First-principles data

[DFT (r2SCAN)] Al-substituted ZnO in the rocksalt structure (cation-site occupancy: 12.5% Al, 6.25% compensating vacancies), relaxed lattice parameters and positions (zero stress), one Zn39Al6O48 SQS, no configurational averaging (remark: the same calculation in r2SCAN+rVV10 missed its lab check): energy relative to the wurtzite-type (B4) structure = 127.5 meV per formula unit
[r2SCAN+rVV10 on rescaled rev-vdW-DF2 geometries] single Sc-for-Cu substitution 3.5 Å under the terminating Al plane of θ-CuAl2(001), Sc moves off-site on relaxation (remark: the same calculation in rev-vdW-DF2 missed its lab check on pure metals; in this small cell a structure with slid planes lies lower): formation energy of substitutional Sc on the Cu site (referenced to the elemental solids) = 1.57 eV
[HSE06 ΔSCF on r2SCAN geometries] amorphous In-Zn-O with In:Zn = 1:2, O atom (of a hydroxyl; neighbours Zn at 2.07 Å (which has 5 O), In at 2.25 Å (5 O), In at 2.26 Å (4 O); H at 0.993 Å; 0.99 Å from the defect) at interstitial H (charge -1; as a hydroxyl; nearest metals Zn at 2.4 Å, Zn at 2.4 Å, Zn at 2.4 Å, Zn at 2.4 Å and In at 2.5 Å) (remark: a learned potential made the glass; it may ionize in a larger cell; metals trap two of the electrons, and in HSE06 such forms are almost never as stable as charge +1; without the cell's charged background, about 0.2 eV higher per unit of positive charge): O 1s binding energy relative to the average for oxygen in the defect-free film = 1.29 eV
[LAK on r2SCAN geometries] non-crystalline In–Ga–Zn oxide with [In]:[Ga]:[Zn] = 3:2:1, In atom (bonded to 5 O; 3.17 Å from the defect) at an O vacancy holding two H (charge 0; as two H on metals; the missing O was bonded to 1 In, 1 Ga and 1 Zn; nearest metals Ga at 1.8 Å, Zn at 1.9 Å, In at 2.2 Å, Ga at 3.2 Å and Ga at 3.5 Å) (remark: such values missed their lab check, which had only other elements; a learned potential made the glass): quadrupole coupling constant C_Q of ¹¹⁵In = -242 MHz
[DD-PBE0 on HSE06 geometries] IGZO (P2/m), Re_Ga center, Ga and Zn ordered in rows, charge +1, spin 3/2, about C1 symmetry, nucleus: Ga with 4 O at 1.88 to 1.92 Å, 3.18 Å from the atom with the most spin (remark: the isotropic part lacks core polarization): A_iso(⁶⁹Ga) = 49.7 MHz, axial hyperfine coupling constant b of ⁶⁹Ga (with A∥ = a + 2b) = 1.67 MHz
[LC-ωPBE-D3(BJ)/SMD//B3LYP-D4] F⁻-induced Si–N bond scission in SiF3-N(SiH3)2 (a cluster representing silicon nitride) in water, associative pathway, 6 additional explicit waters, etchant concentration 1 mol/L (remark: this method missed its lab check; no saddle was found, so a constrained structure stands in for it): free energy of the Si–F bond-forming transition state TS1 relative to the isolated reactants at 25 °C = 20.3 kJ/mol
[r2SCAN+rVV10//rev-vdW-DF2] AlH3* → AlH2* + H* over the clean Al-terminated D023-ZrAl3(110) surface (remark: this method puts whole depositions too far uphill): energy change of the surface reaction, each species adsorbed on its own = 0.20 eV
[r2SCAN+rVV10] bare (110) facet of InP, etch step *PH2 + *PH → *P + PH3(g) (PH3 forming from PH2 and a neighbouring PH; once the site has reacted with 3 HBr), A = 1.47 nm² per surface cell (remark: not checked against measurements; a higher saddle may lie on the way; the initial surface may have a lower form; the reference surface relaxed to a lower form; the saddle covers only a later part of the step): E_act = 0.90 eV
[HSE06 on r2SCAN geometries] amorphous Ga-Zn-O with Ga:Zn = 5:1, H atom (neighbours Ga at 1.54 Å (which has 4 O), Ga at 2.07 Å (3 O); nearest O at 2.55 and 2.64 Å) at an O vacancy holding one H (charge -1; as H on metal; the missing O was bonded to 3 Ga; nearest metals Ga at 1.6 Å, Ga at 1.7 Å, Ga at 2.2 Å, Ga at 3.2 Å and Ga at 3.3 Å) (remark: such values missed their lab check, which had only other elements; a learned potential made the glass; metals trap two of the electrons): nuclear quadrupole coupling constant C_Q of ²H = 0.090 MHz, EFG asymmetry parameter η = 0.11
[LAK on r2SCAN geometries] heavily carbon-doped AlAs (F-43m, 1.4×10²¹ dopant atoms/cm³ on 6.25% of the aluminum sites), non-SOC calculation, ordered array of neutral impurities, host at its undoped r2SCAN lattice constants (remark: not checked against measurements): calculated doping-induced band gap change between the host-like band edges = -0.085 eV
[rev-vdW-DF2 on r2SCAN+rVV10 geometries] silicon-rich amorphous SiN:H containing 13 at.% hydrogen (modeled as Si52N56H16), reaction Si-N + HCl → Si-Cl + H-N of one molecule with one Si-N bond, at one 1.76 Å bond picked for a low product, with the attacked Si bonded to 1 H, 2 N and 1 Si, and the leaving N to 3 Si at angles of 119° and 125° to the bond (remark: the same calculation in r2SCAN+rVV10 missed its lab check on reaction energies; the glass is a bond-switching model): net reaction energy E_rxn (reference: molecule in vacuum and empty glass matrix, negative values favorable) = -0.81 eV
[rev-vdW-DF2] the reaction cyclo[CCCHCHCH]* → CCHCHCHC* on Pt(111) (remark: not checked against measurements): energy change of the surface reaction, each species adsorbed on its own = -1.36 eV
[r2SCAN on r2SCAN+rVV10 geometries] amorphous HfO2 with 6.7 F per nm², intact adsorbed AlMe3, coverage 0.84 per nm² (remark: one small patch, and a learned potential made the glass; the surface is metastable, as it has a lower form): adsorbate-induced VL shift vs. the surface before adsorption = 0.05 eV
[hybrid DFT (HSE06)] free-standing 2H-MoS2 monolayer with an Nb interstitial inside the layer (remark: the same atoms are lower as another defect; the spin is unsure; such sites, shapes and spins missed their lab check): total magnetic moment (spin only) in charge state +1 = 2 Bohr magnetons
[DFT (r2SCAN)] Si(100)-(2×1), with one Cl on each dimer atom, one impact of a neutral 75 eV Ar atom, incident along the normal, aimed at a point 0.1 Å from the highest atom, which is Cl, on a line that passes 0.10 Å from Cl 1.9 Å above the top and 0.67 Å from Si at the top, slab at 0 K, at the moment of the greatest force on the projectile (remark: not checked against measurements; one trajectory, not a mean): potential energy relative to the slab at rest and the projectile at infinity = 38.68 eV
[DFT-PBEsol] Zr hopping along the coincidence-site interface of Cu(111) with Si-terminated cubic 3C-SiC(111), commensurate 13:9 interface supercell, rotated 13.9°, SiC strained -1.4%/-1.4% (remark: the same calculation in r2SCAN missed its lab check; an idealized interface; may depend on the cell's width): energy of substitutional Zr paired with an Cu-site vacancy, relative to the lowest-energy Zr state there = 0.72 eV
[DFT-PBEsol] Mn substituting for Mo at the coincidence interface of tetragonal MoSi2(110) with Ti-terminated TiN(111), interfacial solute density of one atom per 0.71 nm², 4:9 surface cells in coincidence at 0.1°, TiN side strained by 0.9% and 0.6% (remark: the same calculation in r2SCAN missed its lab check; an idealized interface, with no sites tried inside the TiN; the conductor would break within itself first): Δ(2γ_int) per solute atom in the Rice-Wang model, solute on the MoSi2 fracture surface (negative = embrittling) = -0.30 eV
[r2SCAN molecular dynamics] pristine Cu(100) after an uptake of 7.9 Cl atoms nm⁻², recoil ejection of Cl from the surface, outward normal impulse on an outermost chlorine atom bound to the surface via 4 copper neighbors, 1.01 nm² simulation cell at 0 K (remark: this method missed its lab check on differences between elements' cohesive energies; the fragment may still share charge with the slab where its flight was stopped): minimum recoil kinetic energy needed to escape the surface = 3.41 eV, recoil-threshold to frozen-atom-removal energy ratio = 1.05
[PBEsol on HSE06 geometries] beta-gallium oxide, Bi_Ga center, charge +1, spin 1/2, on the Ga site with 6 O at a mean 2.00 Å, about Cs symmetry, nucleus: Bi with 6 O at 2.14 to 2.25 Å, part of the defect and with the most spin (remark: the isotropic part lacks core polarization): A_iso(²⁰⁹Bi) = 24191 MHz, b for ²⁰⁹Bi (A∥ = a + 2b) = -4.21 MHz
[TASK on r2SCAN geometries] Sn-substituted anatase TiO2 (I41/amd) ([Sn] = 1.8×10²¹ cm⁻³, 6.25% of Ti sites), non-SOC calculation, ordered array of neutral impurities, host at its undoped r2SCAN lattice constants (remark: the same calculation in HSE06 missed its lab check): calculated doping-induced band gap change between the host-like band edges = 0.081 eV
[ωB97X-D3(BJ)] MoF5 + SiH2I2 → MoF4I + SiH2FI (gas-phase ligand exchange): length of the reacting Mo–F bond in the first reactant = 1.81 Å, BO_Mayer(Mo–F) of the reacting bond in reactant 1 = 0.96, Hirshfeld charge q_Mo in reactant 1 = 1.08 e, r(Si-I) for the reacting bond of reactant 2 = 2.41 Å, MBO(Si–I) for the reacting bond in the second reactant = 1.18, net atomic charge of Si in the second reactant from Hirshfeld analysis = 0.24 e
[rev-vdW-DF2] SiCl4 on Co/Si-terminated CoSi(100) with 3.4 preadsorbed PF3 per nm², lateral cell area: 1.17 nm² (remark: this method missed its lab check on clean surfaces): adsorption energy (negative values indicate binding) = -0.67 eV, change in adsorption energy relative to the clean surface (positive = weaker binding) = -0.04 eV
[rev-vdW-DF2] S at a subsurface interstitial site of the Si/Ti-terminated Ti5Si3(0001) surface, S coverage of 2.1 atoms/nm², most favorable site at most 2.15 Å beneath the surface: vertical offset of S above the highest atoms of the clean substrate = -1.23 Å, distance from the sulfur atom to its nearest titanium neighbor = 2.32 Å, q_Bader(S) = -1.44 e
[LAK on r2SCAN geometries] non-crystalline In–Ga–Zn oxide with [In]:[Ga]:[Zn] = 2:1:1, In atom (neighbours O at 2.02, 2.08, 2.20 and 2.24 Å; H at 2.28 Å; nearest metal In at 3.03 Å; 2.13 Å from the defect) at an O vacancy holding one H (charge 0; as H on metal; the missing O was bonded to 3 In and 1 Zn; nearest metals In at 2.0 Å, In at 2.1 Å, In at 2.4 Å, Zn at 2.5 Å and Zn at 3.5 Å) (remark: a learned potential made the glass; it may ionize in a larger cell; this form is never the stable one in HSE06): s-orbital spin population in the atom's PAW sphere = 0.033 electrons, atomic p spin population (PAW sphere) = 0.032 electrons, d-orbital spin population in the atom's PAW sphere = 0.008 electrons